amorphous InGaZnO4 (cooled at 270 K/ps), O atom (bonded to 2 In, 1 Ga and 1 Zn; 3.64 Å from the defect) at interstitial H (charge +1; as a hydroxyl; nearest metals Ga at 2.4 Å, Zn at 2.5 Å, Ga at 3.2 Å, Ga at 3.3 Å and In at 3.4 Å); DFT-r2SCAN (remark: not checked against measurements; a learned potential made the glass; without the cell's charged background, about 0.2 eV higher per unit of positive charge; with the core hole its sign may differ); initial-state O 1s core-level binding energy shift relative to the O average in the defect-free film: 0.94 eV; initial-state oxygen 1s core-electron binding energy minus that of the same atom without the defect: 0.44 eV
a-Ga2O3, O atom (bonded to 3 Ga; 2.29 Å from the defect) at interstitial H (charge -1; as a hydroxyl; nearest metals Ga at 2.4 Å, Ga at 2.5 Å, Ga at 2.8 Å, Ga at 3.0 Å and Ga at 3.0 Å); DFT-r2SCAN (remark: not checked against measurements; a learned potential made the glass; metals trap two of the electrons; includes a lasting rearrangement of the glass; without the cell's charged background, about 0.2 eV higher per unit of positive charge; with the core hole its sign may differ); initial-state O 1s core-level binding energy shift relative to the O average in the defect-free film: 0.19 eV; initial-state oxygen 1s core-electron binding energy minus that of the same atom without the defect: -0.40 eV